| Formula | Symmetry | Case | Method | Result |
|---|---|---|---|---|
| CaMnBi2 | P4/nmm | - | r2SCAN | net moment 0.00 μB per atom |
| Mn4LuSi2 | P42/mnm, no. 136 | (210) slab | r2SCAN | surface energy 1.79 J/m² |
| RuBiO4 | C2/c, no. 15 | - | HSE06 | energy of formation -1.01 eV per atom |
| VTi2Sr3N6 | P21/m, no. 11 | double counting: following, bands: r2scan, kelvin: 600 | r2SCAN+DMFT at 600 K | magnetic ions' share of the states at the poorer edge of the gap by DMFT, taken as 0 if there is no gap or a wide band sets it 0.00 % |
| Sr5GeAs2 | Pnma, no. 62 | - | r2SCAN | volume 38.7 Å³ per atom |
| Bi2Ge2S5 | Pnma | - | r2SCAN+rVV10 | energy of formation -0.33 eV per atom |
| Mn8Pr4GeSi3C4 | Pmm2, no. 25 | - | r2SCAN | energy of formation -0.40 eV per atom |
| BeB2O4 | R-3 | - | G0W0 from r2SCAN | calculated excess of the least direct gap over the band gap by G0W0, before the exciton 0.00 eV |
| ZrPb2O5 | P21/c, no. 14 | - | r2SCAN+rVV10 | density 8.59 g/cm³; energy above competing phases 35 meV/atom; cohesive energy 5.41 eV/atom |
| TiYF7 | Pmmn, no. 59 | - | r2SCAN+rVV10 | density 4.11 g/cm³; energy above competing phases 84 meV/atom; cohesive energy 5.71 eV/atom |
| CoHf2SrP4 | C2/m, no. 12 | - | r2SCAN | density 6.68 g/cm³; energy above competing phases 122 meV/atom; cohesive energy 5.17 eV/atom; states at Fermi level 0.40 per eV per atom |
| Ta2RuO7 | Pnna, no. 52 | - | r2SCAN+rVV10 | density 8.31 g/cm³; energy above competing phases 87 meV/atom; cohesive energy 6.81 eV/atom |
| MnLuC | P42/mmc, no. 131 | double counting: fixed, bands: r2scan, kelvin: 600 | r2SCAN+DMFT at 600 K with a fixed double counting, paramagnetic | paramagnet's gap by DMFT 0.0 eV; paramagnet's largest lasting local moment along one axis by DMFT 1.46 μB; largest instantaneous local moment along one axis by DMFT 2.35 μB |
| Mn2HfMg | P4/mmm, no. 123 | - | r2SCAN | calculated band gap 0.00 eV |
| TiSr2GeO6 | Fm-3m, no. 225 | - | r2SCAN | density 5.68 g/cm³; energy above competing phases 6 meV/atom; cohesive energy 5.88 eV/atom |
| ScLiO2 | Pnma, no. 62 | - | r2SCAN | energy of formation -3.21 eV per atom |